Simulation summary

In₄NP₂As (P3m1) / TM / volume: 23.4 Å³/atom
AlHf₂ (I4/mmm) / HSE06 hybrid DFT / theoretical Eg: 0.00 eV
L12 Al₃Zr (Pm-3m), at the lattice parameters of ZrPt₃ / optB88-vdW / DOS near EF (about ±0.2 eV): 0.448 states/eV per atom / mean carrier speed at the Fermi energy: 7.197 10⁵ m/s
Ti₅HfC₆ (P-3m1) / r2SCAN meta-GGA / E_form: -1.03 eV per atom
Ge₅SSeTe₃ (R3m) / MACE-MPA-0 (machine-learned potential) (remark: doubtful: it relaxed to a cell whose proportions differ from the given one's by over 8%; without LO-TO splitting) / ω_max(Γ): 274 cm^-1
CuBO2 (C2/m) / DFT (PBEsol) (remark: without LO-TO splitting) / ω_max(Γ): 1227 cm^-1
SnZn₆Y₂ (P-3m1) / DFT (PBEsol) / lowest q = 0 optical phonon frequency ν_opt (minus sign if imaginary): 84.29 cm^-1 / basal-plane resistivity due to electron-phonon scattering at 300 K: 35.00 μΩ·cm / c-axis resistivity due to electron-phonon scattering at 300 K: 36.41 μΩ·cm / electron-phonon coupling strength λ: 0.632 / electron mean free path at 300 K: 3.834 nm
AlYCO (R-3m) / DFT (PBEsol) (remark: doubtful) / relative permittivity εr (electronic contribution, averaged over directions): 8.680 / directionally averaged long-wavelength refractive index: 2.946
Sn₂Cs₂Br₃Cl₂I (Amm2) / r2SCAN meta-GGA / average electron effective mass: 0.20 m₀
anatase TiO2 (I41/amd) / rev-vdW-DF2 / theoretical smallest direct gap: 2.378 eV [lab value: smallest direct gap = 3.5 eV (anatase)]
Eu₂O₂Se (P-3m1) / HSE06 hybrid DFT / maximum local spin moment: 5.971 μB
AlIn₂P₃ (Cm) / DFT-LDA / E_form: -0.07 eV per atom
In₃Pd₂Ni (P-3m1), at the lattice parameters of Pd₂PtIn₃ / HSE12s / DOS near EF (about ±0.2 eV): 0.259 states/eV per atom
Mg2ZnP2 (P3m1) / r2SCAN meta-GGA / volume: 18.3 Å³/atom
Pt₂TiZrSi₂ (P-4m2) / Hartree-Fock / volume: 18.4 Å³/atom
t-ZrO₂, -1% strain applied along the [001] axis / GLLB-SC / theoretical smallest direct gap: 7.202 eV [lab value: ZrO2 (tetragonal, P42/nmc): smallest direct gap = 5.87 eV (film, nanostructure, 5 nm layers in Al2O3 nanolaminate, Al2O3 absorption subtracted, optical transmission and reflection)]
RaTe₂ (C2/c) / r2SCAN meta-GGA (remark: doubtful) / relative permittivity εr (electronic contribution, averaged over directions): 9.705 / directionally averaged long-wavelength refractive index: 3.115
CuSiO₃ (Pmma), biaxially strained by +0.5% in the (001) plane / DFT-LDA (remark: not the ground state) / net spin moment: 0.20 Bohr magnetons per atom
WC-type NbN (P-6m2), strained +3.6% in shear between [11-20] and [0001] / DFT-LDA / DOS near EF (about ±0.2 eV): 0.137 states/eV per atom / strain energy per atom: 10.45 meV atom⁻¹ / shearing stress: 8.679 GPa
Ga4P2AsSb (Pmm2) / HSE06 hybrid DFT / volume: 23.0 Å³/atom
ZnHgMg₂S₄ (P3m1) / HSE06 hybrid DFT / theoretical Eg: 2.13 eV
Be₂Si₂N₃Sb (C2) / r2SCAN meta-GGA / reciprocal of the direction-averaged inverse hole effective mass: 0.667 m₀
Ca₃STe₂ (I4/mmm), at the lattice parameters of Sr₃STe₂ / DFT (PBEsol) / mean nearest-neighbor separation: 3.008 Å / mean distance d_avg of the 6 nearest atoms from the Ca site: 3.213 Å
Ac₄Se₃SCl₄ (P-43m) / r2SCAN meta-GGA / relative permittivity εr (electronic contribution, averaged over directions): 4.501 / directionally averaged long-wavelength refractive index: 2.122 / ne − no: 0.000
PtTiTe₄ (P-3m1) / DFT-LDA / DOS near EF (about ±0.2 eV): 0.440 states/eV per atom
Sc6Cu4AlIn (I4/mmm) / AM05 / volume: 17.8 Å³/atom
NiAu2Si (I4/mmm) / MACE-MPA-0 (machine-learned potential) / E_form: 0.10 eV per atom
HgAg₂GeTe₄ (I-42m), under biaxial strain of +1.5% in the (100) plane, other dimensions fixed / r2SCAN meta-GGA / lowest q = 0 optical phonon frequency ν_opt (minus sign if imaginary): 24.23 cm^-1
SrLi2SiTe4 (I-42m), +2.4% biaxial strain in the (001) plane / DFT (PBEsol) / strain energy per atom: 5.328 meV atom⁻¹ / avg. in-plane stress (+ = tension): 1.194 GPa
Ca₂Si₃GeO₁₀ (P-1) / rigid-ion Morse (force field) / shear modulus (VRH average): 65.89 GPa / Hill-averaged Young's modulus: 173.8 GPa / highest Γ-point phonon frequency of the simulation cell: 947.4 cm^-1 / excess enthalpy over a mechanical mixture of C2/c CaGe₂O₅ and C2/c CaSi₂O₅: -40.86 meV atom⁻¹ / ν (Hill average): 0.319 / longitudinal acoustic velocity (polycrystalline average): 8.070 km s⁻¹
Zn₂YGe (P4/mmm) / PET-OMAD-S (machine-learned potential) / lowest q = 0 optical phonon frequency ν_opt (minus sign if imaginary): 63.74 cm^-1
SrSiAs2 (I-42d) / HSE06 hybrid DFT / average electron effective mass: 0.37 m₀